With vdW-DF-cx, we obtain for Y2AgAuS4 (Pm) (remark: doubtful: it includes the strain energy of another functional's geometry) a mixing enthalpy with respect to P2/m YAgS2 and P2/m YAuS2 of 3.325 meV/atom.